Compound	Symmetry	System	Theory	Remark	Surface formation energy [J/m2]	measured
MoN (molybdenum mononitride)	No. 194	(11$\bar{2}$0) surface, 4.3 Å thick layer	vdW-DF-cx	doubtful: it includes the strain energy of another functional's geometry	3.00	-
rutile (titanium dioxide)	-	(100) surface, 9.3 Å thick layer	PBE	-	0.58	TiO2 (rutile, P42/mnm): mean surface energy 2.2 J/m² (calorimetry)
CaNi$_2$Ge$_2$	No. 139	(100) surface, 8.1 Å thick layer	PBEsol	-	1.33	-
β-MoGe2	I4/mmm	(001) surface, 8.2 Å film	PBE+rVV10L	doubtful: it includes the strain energy of another functional's geometry	1.65	-
YAlO3	Pnma	(100) surface, 5.3 Å film	LDA	doubtful: it includes the strain energy of another functional's geometry	1.88	-
face-centered cubic platinum	-	(001) surface, 17.9 Å thick layer	MEAM (force field)	-	2.27	Pt (Fm-3m): mean surface energy 2.28 J/m² (polycrystal)
Ta2N	P-3m1	(10-10) surface, 13.4 Å film	PBEsol	doubtful: it includes the strain energy of another functional's geometry	3.33	-
Ga$_2$GeSiO$_7$	No. 8	(010) surface, 4.1 Å thick layer	MACE-MPA-0 (machine-learned potential)	-	1.67	-
Pt$_4$InSb	No. 12	(010) surface, 4.0 Å thick layer	PBEsol	-	1.56	-
L11 PtCo	R-3m	(11-20) surface, 5.4 Å film	PBE	-	1.94	-
TaV	No. 65	(100) surface, 4.8 Å thick layer	LDA	doubtful: it includes the strain energy of another functional's geometry	2.67	-
WZ indium phosphide	-	(11$\bar{2}$0) surface, 14.7 Å thick layer	Vashishta (force field)	-	0.52	InP (F-43m): surface energy 0.86 J/m² (single crystal, (110) face, indentation bend fracture)
NaCl-type tin selenide	-	(001) surface, 12.0 Å thick layer	r2SCAN	-	0.10	-
NbP (niobium phosphide)	No. 109	(110) surface, 5.9 Å thick layer	PBE	doubtful: it includes the strain energy of another functional's geometry	2.14	-
AlPO4	P21	(001) surface, 4.5 Å film	PET-MAD-S 1.6 (machine-learned potential)	-	0.55	-
GaAlBAs$_3$	No. 156	(11$\bar{2}$0) surface, 5.8 Å thick layer	PET-OMat-S (machine-learned potential)	-	0.45	-